| crystal | system | theory | remark | result |
|---|---|---|---|---|
| tBuOH adsorbed on bare Ru(0001) | coverage 0.99 × 10¹⁴ cm⁻², molecular state | r²SCAN+rVV10 | - | net Bader charge on the adsorbate 0.02 e; work function change on adsorption -1.26 eV |
| SiOCH(CH3)2(ads) on Si-terminated TiSi2(111), C54 phase | - | rev-vdW-DF2 | - | net Bader charge on the adsorbate -0.21 e; work function change on adsorption (one adsorbate per 1.36 nm²) -0.31 eV; highest harmonic wavenumber of the adsorbate 3022 cm-1 |
| SiF4 adsorbed on TiN(111), with a full layer of NH in the places of the next N | coverage 1.08 per nm², intact | r²SCAN+rVV10 | an idealized termination | net Bader charge on the adsorbate -0.03 e; work function change on adsorption 0.07 eV |
| CO/NiSi(111) adsorption system (Ni/Si-terminated, precovered with 5.2 Si atoms nm⁻²) | 1.16 nm² surface supercell | rev-vdW-DF2 | - | net Bader charge on the adsorbate -0.18 e; work function change on adsorption 0.03 eV; highest harmonic wavenumber of the adsorbate 2007 cm-1 |
| NH3 adsorbed on the (111) face of iridium with an existing adlayer of 1.2 EtCp/nm² | 1.61 nm² surface supercell | rev-vdW-DF2 | - | net Bader charge on the adsorbate 0.19 e; work function change on adsorption -0.40 eV; highest harmonic wavenumber of the adsorbate 3426 cm-1 |
| Zr(NEtMe)4 adsorbed on hydroxylated monoclinic ZrO2(-111), with 4.5 bridging OH per nm² | coverage 0.75 × 10¹⁴ cm⁻², molecular state | r²SCAN+rVV10 | a bond of the surface opens | net Bader charge on the adsorbate 0.07 e; vacuum level shift on adsorption -0.41 eV |
| adsorbed Si2Cl6 on Si(111):CH3 with every surface Si site bearing one CH3 | coverage 0.87 × 10¹⁴ cm⁻², molecular state | r²SCAN+rVV10 | - | net Bader charge on the adsorbate -0.01 e; vacuum level shift on adsorption 0.00 eV |
| Ni(CH3N(CH3)CH2C(CH3)O) fragment adsorbed on the (111) surface of nickel | - | rev-vdW-DF2 | - | net Bader charge on the adsorbate 0.37 e; work function change on adsorption (one adsorbate per 0.85 nm²) -2.21 eV; highest harmonic wavenumber of the adsorbate 3055 cm-1 |
| CH3 adsorbed on Cl-precovered Rh(111) with 6.0 Cl atoms per nm² | 1.01 nm² surface supercell | rev-vdW-DF2 | - | net Bader charge on the adsorbate -0.09 e; work function change on adsorption 0.01 eV; highest harmonic wavenumber of the adsorbate 3038 cm-1 |
| Cu(111) with adsorbed CCCH2O | - | rev-vdW-DF2 | - | net Bader charge on the adsorbate -1.03 e; work function change on adsorption (one adsorbate per 0.9 nm²) -0.44 eV; highest harmonic wavenumber of the adsorbate 2922 cm-1 |
| Ta(CH3)2Cl on Al-terminated Al3Ta(110) | - | rev-vdW-DF2 | - | net Bader charge on the adsorbate -1.47 e; work function change on adsorption (one adsorbate per 1.4 nm²) -0.12 eV; highest harmonic wavenumber of the adsorbate 2985 cm-1 |
| InMe3 adsorbed on hydroxylated bixbyite In2O3(111), with 3.4 bridging OH per nm² | coverage 0.56 × 10¹⁴ cm⁻², molecular state | r²SCAN+rVV10 | at best metastable, as a reacted form is lower in r2SCAN+rVV10 | net Bader charge on the adsorbate -0.06 e; vacuum level shift on adsorption 0.30 eV |
| cyclo[CCH2CHCHCHCHCHCH] adsorbate on PtSi(011) with Si termination (axes b < a < c) | - | rev-vdW-DF2 | - | net Bader charge on the adsorbate -1.18 e; work function change on adsorption (one adsorbate per 1.58 nm²) -0.45 eV; highest harmonic wavenumber of the adsorbate 3050 cm-1 |
| Si(ads) on Mo(110) predosed with F to 10.7 atoms per nm² | 1.12 nm² surface supercell | rev-vdW-DF2 | the layer rearranges into a higher form than its reference, and a lower one may exist; the layer has a lower arrangement that the search missed | net Bader charge on the adsorbate -0.18 e; work function change on adsorption 0.32 eV; highest harmonic wavenumber of the adsorbate 325 cm-1 |
| surface-bound CH3CH2CH2 on (210)-oriented HfSi (silicon termination, axial lengths b < c < a) | - | rev-vdW-DF2 | - | net Bader charge on the adsorbate -0.65 e; work function change on adsorption (one adsorbate per 1.07 nm²) -0.53 eV; highest harmonic wavenumber of the adsorbate 3017 cm-1 |
| Al(CH3CH(CH2)CH3) adsorbed on Al/Ir-terminated IrAl(110) | - | rev-vdW-DF2 | - | net Bader charge on the adsorbate 1.22 e; work function change on adsorption (one adsorbate per 1.02 nm²) -0.50 eV; highest harmonic wavenumber of the adsorbate 3001 cm-1 |
| Co(0001) with adsorbed CF4 and no other surface species or termination layer | coverage 1.19 × 10¹⁴ cm⁻², molecular state | r²SCAN+rVV10 | - | net Bader charge on the adsorbate -0.05 e; work function change on adsorption -0.16 eV; magnitude of the adsorbate's Hirshfeld spin moment 0.00 μB |
| Al2Cl6 adsorbed on hydroxylated α-cristobalite SiO2(101) with 4.9 single Si–OH groups per nm² | coverage 0.61 × 10¹⁴ cm⁻², molecular state | r²SCAN+rVV10 | partly dissociated, with a bond stretched by over 18%; at best metastable, as a reacted form is lower in r2SCAN+rVV10 | net Bader charge on the adsorbate 0.04 e; vacuum level shift on adsorption 0.64 eV |
| CHCHC/CoSi(100) with mixed Co/Si termination | - | rev-vdW-DF2 | - | net Bader charge on the adsorbate -1.93 e; work function change on adsorption (one adsorbate per 1.17 nm²) -0.25 eV; highest harmonic wavenumber of the adsorbate 3051 cm-1 |
| BC/NiAl(110) with mixed Al/Ni termination | - | rev-vdW-DF2 | - | net Bader charge on the adsorbate -1.89 e; work function change on adsorption (one adsorbate per 0.94 nm²) 0.15 eV; highest harmonic wavenumber of the adsorbate 1185 cm-1 |
| AlCl3 on AlN(0001), top Al atoms three-quarters NH2-terminated and one-quarter NH3-terminated | coverage 1.00 × 10¹⁴ cm⁻², molecular state | r²SCAN+rVV10 | the slab has an unscreened polarization field | net Bader charge on the adsorbate 0.08 e; vacuum level shift on adsorption 2.75 eV |
| atomic H adsorbed on Ru/Si-terminated CsCl-type RuSi(110) precovered with 1.2 dmbd per nm² | 1.7 nm² cell, dmbd: 2,3-dimethylbutadiene | rev-vdW-DF2 | - | net Bader charge on the adsorbate -0.20 e; work function change on adsorption -0.01 eV; highest harmonic wavenumber of the adsorbate 1818 cm-1 |
| CF2 on hydroxylated m-HfO2 (-111) with 2.3 on-top OH, 2.3 bridging OH and 2.3 co-adsorbed H2O molecules per nm² | coverage 0.76 × 10¹⁴ cm⁻², molecular state | r²SCAN+rVV10 | at best metastable, as a reacted form is lower in r2SCAN+rVV10; a bond of the surface opens | net Bader charge on the adsorbate -0.19 e; vacuum level shift on adsorption 0.31 eV |
| SiCl2F adsorbed on Si-terminated Mo3Si(110) | - | rev-vdW-DF2 | - | net Bader charge on the adsorbate -0.45 e; work function change on adsorption (one adsorbate per 1.35 nm²) 0.56 eV; highest harmonic wavenumber of the adsorbate 811 cm-1 |